DFT results

1. BaSr3PBr5 (Imm2): MACE-MPA-0+D3(BJ) (machine-learned potential) bulk modulus 29 GPa
2. Sc2GeS (R-3m): PET-OMat-S (machine-learned potential) bulk modulus 78 GPa